DFT results

the gas-phase dissociative ionization e⁻ + Si(iBu)F3 → Si(iBu)F2 + F⁺ + 2 e⁻ by PBE0-D3(BJ)//ωB97X-D3(BJ) (remark: not checked against measurements) → 0 K thermochemical threshold energy 24.20 eV
the gas-phase dissociative ionization e⁻ + RuBr3 → RuBr2⁺ + Br + 2 e⁻ by PBE0-D3(BJ)//ωB97X-D3(BJ) (remark: not checked against measurements; a ground state's spin is unsure) → 0 K thermochemical threshold energy 11.29 eV
gas-phase dissociative ionization e⁻ + AlMePh → AlMe⁺ + Ph + 2 e⁻ by CCSD(T)//ωB97X-D3(BJ) (remark: not checked against measurements) → 0 K thermochemical threshold energy 10.17 eV
gas-phase dissociative electron attachment e⁻ + TiCl3(OMe) → TiCl3 + OCH3⁻ by ωB97M-V//ωB97X-D3(BJ) (remark: not checked against measurements; unsure, as CCSD(T) disagrees) → 0 K thermochemical threshold energy 2.35 eV
gas-phase dissociative ionization e⁻ + Rh(Me-amd)(CO)2 → Rh(Me-amd)(CO)⁺ + CO + 2 e⁻, Me-amd: N,N'-dimethylacetamidinato by B2GP-PLYP-D3(BJ)//ωB97X-D3(BJ) (remark: not checked against measurements) → 0 K thermochemical threshold energy 9.34 eV
the gas-phase dissociative ionization e⁻ + MoF2Cl2 → MoF2Cl⁺ + Cl + 2 e⁻ by r²SCAN-D4//ωB97X-D3(BJ) (remark: not checked against measurements) → 0 K thermochemical threshold energy 12.62 eV
gas-phase DEA pathway of GeF4(NH3) with GeF4⁻ as the ionic fragment and NH3 as the neutral fragment by PBE0-D3(BJ)//ωB97X-D3(BJ) (remark: not checked against measurements) → 0 K thermochemical threshold energy -0.77 eV
gas-phase dissociative ionization e⁻ + MnMe2 → MnMe + CH3⁺ + 2 e⁻ by CCSD(T)//ωB97X-D3(BJ) (remark: not checked against measurements; a ground state's spin is unsure) → 0 K thermochemical threshold energy 12.57 eV
gas-phase dissociative electron attachment e⁻ + Ta(NEtMe)2 → Ta(NEtMe)⁻ + NEtMe by B2GP-PLYP-D3(BJ)//ωB97X-D3(BJ) (remark: not checked against measurements) → 0 K thermochemical threshold energy 4.03 eV
SF(g) + e⁻ → S⁻(g) + F(g) by ωB97M-V//ωB97X-D3(BJ) (remark: not checked against measurements) → 0 K thermochemical threshold energy 1.62 eV
gas-phase ion-pair formation e⁻ + SiI(NMe2) → Si(NMe2)⁺ + I⁻ + e⁻ by r²SCAN-D4//ωB97X-D3(BJ) (remark: not checked against measurements) → 0 K thermochemical threshold energy 6.57 eV
gas-phase dissociative electron attachment e⁻ + Te(vinyl) → Te⁻ + C2H3 by PBE0-D3(BJ)//ωB97X-D3(BJ) (remark: not checked against measurements) → 0 K thermochemical threshold energy 0.78 eV
formation of the TiF3(PH3)⁺/F⁻ ion pair in electron collisions with free TiF4(PH3) molecules by PBE0-D3(BJ)//ωB97X-D3(BJ) (remark: not checked against measurements) → 0 K thermochemical threshold energy 9.43 eV
electron ionization of gaseous TaS with loss of a neutral sulfur atom to leave Ta⁺ + 2e⁻ by CCSD(T)//ωB97X-D3(BJ) (remark: not checked against measurements; a large triples correction; a ground state's spin is unsure; an atom's spin-orbit lowering may be too small) → 0 K thermochemical threshold energy 13.11 eV
gas-phase dissociative electron attachment e⁻ + GaMe(NMe2) → GaMe + NMe2⁻ by B2GP-PLYP-D3(BJ)//ωB97X-D3(BJ) (remark: not checked against measurements) → 0 K thermochemical threshold energy 1.17 eV
the gas-phase ion-pair formation e⁻ + TeH(vinyl) → TeH⁻ + C2H3⁺ + e⁻ by PBE0-D3(BJ)//ωB97X-D3(BJ) (remark: not checked against measurements) → 0 K thermochemical threshold energy 9.29 eV
gas-phase electron-impact dissociative ionization e + SeOCl2 → SeCl2⁺ + O + 2e by B2GP-PLYP-D3(BJ)//ωB97X-D3(BJ) (remark: not checked against measurements) → 0 K thermochemical threshold energy 12.86 eV
formation of the ZnF⁺/Cl⁻ ion pair in electron collisions with free ZnFCl molecules by ωB97M-V//ωB97X-D3(BJ) (remark: not checked against measurements) → 0 K thermochemical threshold energy 10.19 eV
gas-phase dissociative ionization e⁻ + InCl3(py) → InCl2(py) + Cl⁺ + 2 e⁻, py: pyridine by B2GP-PLYP-D3(BJ)//ωB97X-D3(BJ) (remark: not checked against measurements) → 0 K thermochemical threshold energy 16.89 eV
gas-phase dissociative ionization e⁻ + V(NMe2)4 → V(NMe2)3 + NMe2⁺ + 2 e⁻ by B2GP-PLYP-D3(BJ)//ωB97X-D3(BJ) (remark: not checked against measurements; a ground state's spin is unsure; the ion is taken intact, though it has a lower isomer) → 0 K thermochemical threshold energy 12.15 eV
the gas-phase ion-pair formation e⁻ + NbO(NH2)3 → NbO(NH2)2⁺ + NH2⁻ + e⁻ by ωB97M-V//ωB97X-D3(BJ) (remark: not checked against measurements; a structure keeps a stray imaginary mode) → 0 K thermochemical threshold energy 10.37 eV
gas-phase dissociative ionization e⁻ + ZrCp2Me2 → ZrCpMe2 + Cp⁺ + 2 e⁻ by PBE0-D3(BJ)//ωB97X-D3(BJ) (remark: not checked against measurements) → 0 K thermochemical threshold energy 12.46 eV
reaction TiF2(OH)2(g) + e⁻ → TiF2(OH)⁺(g) + OH(g) + 2e⁻ by B2GP-PLYP-D3(BJ)//ωB97X-D3(BJ) (remark: not checked against measurements) → 0 K thermochemical threshold energy 13.14 eV
gas-phase ion-pair formation e⁻ + AlH3(thf) → AlH2(thf)⁺ + H⁻ + e⁻, thf: tetrahydrofuran by B2GP-PLYP-D3(BJ)//ωB97X-D3(BJ) (remark: not checked against measurements) → 0 K thermochemical threshold energy 8.04 eV
the gas-phase dissociative ionization e⁻ + Ge(O)Me2 → GeMe2 + O⁺ + 2 e⁻ by r²SCAN-D4//ωB97X-D3(BJ) (remark: not checked against measurements; a structure keeps a stray imaginary mode) → 0 K thermochemical threshold energy 18.62 eV
the gas-phase dissociative ionization e⁻ + GeO(OH) → GeO⁺ + OH + 2 e⁻ by B2GP-PLYP-D3(BJ)//ωB97X-D3(BJ) (remark: not checked against measurements) → 0 K thermochemical threshold energy 12.37 eV
the gas-phase dissociative ionization e⁻ + iPrOH → iPr⁺ + OH + 2 e⁻, parent molecule: isopropanol by B2GP-PLYP-D3(BJ)//ωB97X-D3(BJ) (remark: this method's mean absolute error is over its lab check's limit) → 0 K thermochemical threshold energy 11.25 eV
gas-phase electron-impact dissociative ionization e + HfH3(SH) → HfH2(SH)⁺ + H + 2e by PBE0-D3(BJ)//ωB97X-D3(BJ) (remark: not checked against measurements) → 0 K thermochemical threshold energy 10.33 eV
formation of the AsHBr⁺/H⁻ ion pair in electron collisions with free AsH2Br molecules by B2GP-PLYP-D3(BJ)//ωB97X-D3(BJ) (remark: not checked against measurements) → 0 K thermochemical threshold energy 11.05 eV
gas-phase dissociative ionization e⁻ + MgCl(OMe) → Mg(OMe)⁺ + Cl + 2 e⁻ by B2GP-PLYP-D3(BJ)//ωB97X-D3(BJ) (remark: not checked against measurements) → 0 K thermochemical threshold energy 12.11 eV
the gas-phase ion-pair formation e⁻ + VBr2 → VBr⁺ + Br⁻ + e⁻ by ωB97M-V//ωB97X-D3(BJ) (remark: not checked against measurements) → 0 K thermochemical threshold energy 8.13 eV
the gas-phase dissociative ionization e⁻ + IrCp2 → IrCp⁺ + Cp + 2 e⁻ by ωB97M-V//ωB97X-D3(BJ) (remark: not checked against measurements) → 0 K thermochemical threshold energy 10.97 eV